DFT results

CuAg₂PS₄ in I4̄, Hᵢ center; the study of a defect (r2SCAN, against HSE06's band edges); mid-gap defect formation energy in the most favourable chemical-potential limit: 1.65 eV
Pt₃La in Pm3̄m; r²SCAN; bulk modulus B0: 156 GPa
Ta6Al7 in R-3m; r²SCAN; bulk modulus B0: 171 GPa
Li₆Ni₉P₈O₃₂ in P1̄; r2SCAN+U (remark: the magnetic order is undecided); maximum on-site magnetic moment: 1.71 μ_B; saturation magnetization: 0.04 T; lowest energy among non-FM spin configurations, referenced to FM: -4 meV per magnetic atom
GdLi₃Sb₂ in P3̄m1; r²SCAN; density ρ: 5.39 g/cm³; energy relative to competing phases: -18 meV per atom; atomisation energy per atom: 3.27 eV per atom
Ga₆CoFe₅ in Cmmm; r²SCAN; shear modulus G: 72 GPa; elastic modulus: 184 GPa
cubic antiperovskite manganese copper nitride; r²SCAN (remark: the magnetic order is undecided); maximum on-site magnetic moment: 3.18 μ_B; saturation magnetization: 2.04 T; abs(P(EF)): 6 %; lowest energy among non-FM spin configurations, referenced to FM: 2 meV per magnetic atom; vs expt.: Mn3CuN (tetragonal, P4/mmm): ordered moment 1.12 μB (for Mn, Mn III site, approximate)
NaV2O4 in C2/c; r²SCAN; formation energy: -2.52 eV per atom